Simulation summary

Within MACE-MPA-0 (machine-learned potential), Fe3Al [Fm-3m] is found to have a volume of 12.1 Å³/atom.
Within SevenNet-0 (machine-learned potential), Ga3Mg3O14Si2Ta [P321] (remark: without LO-TO splitting) is found to have a highest zone-center phonon frequency of 993 cm-1.